First-principles data

RbCuF6 (R-3m), on the lattice of RbAgF6 by DFT-LDA -> harmonic mean of the directional hole effective masses 5.375 m0
RhBiSe (P2₁3) by hybrid DFT (HSE06) -> theoretical minimum direct band gap 1.067 eV, median of the optical transition energies 2.814 eV
TaNbSe (P4mm), P4mm order with 27% unlike pairs by r2SCAN+D3(BJ)+SOC -> density of states N(E) averaged over approximately E_F ± 0.4 eV 0.536 states/eV per atom
Ag₄C₄N₄Te₃S (Pm), +1.5% biaxial strain parallel to (001) by hybrid DFT (HSE06) (remark: doubtful) -> optical constant k at λ = 589 nm 0.000
In3As2Sb (Immm), +3% biaxial strain in the (001) plane by HISS -> average volume per atom 24.9 Å³ per atom
Fe₂Mn₂Pd₃ (R3m) by DFT (PBEsol) (remark: not the ground state) -> crystal density 9.481 g/cm³, mean nearest-neighbour distance 2.580 Å, lattice parameter a 2.718 Å, c-axis length 44.41 Å, mean distance between the manganese site and the 12 closest atoms 2.660 Å
NaLaZr₂O₆ (R3) by HSE06+BSE (remark: doubtful) -> binding energy of the first direct exciton 0.816 eV, excitation energy of the lowest-lying bright excitonic state 4.888 eV, refractive index at λ = 589 nm from the Bethe–Salpeter equation 2.114
CaIrGaSn (Cmc21), at 1 GPa by DFT (r2SCAN) (remark: doubtful) -> longest Ga bond length in the first coordination shell 3.231 Å
RePd₁₂ (Im-3) by GFN1-xTB (tight binding) -> isotropic shear modulus μ (Hill approximation) 37.48 GPa, E_Hill 102.7 GPa, elastic constant C11 180.9 GPa, elastic constant C12 108.0 GPa, elastic constant C44 38.19 GPa, Poisson's ratio (Voigt–Reuss–Hill average) 0.371
Sc6SnGeO4 (C2/m) by hybrid DFT (HSE06) (remark: doubtful: it includes the strain energy of another functional's geometry) -> formation energy -2.12 eV per atom
Al₄N₃P (R3m), keeping the Ga₄N₃P lattice by r2SCAN+rVV10 -> density of states N(E) averaged over approximately E_F ± 0.2 eV 0.076 states/eV per atom
CdMoF₆ (P6₃/mmc) by DFT (r2SCAN) -> average volume per atom 15.7 Å³ per atom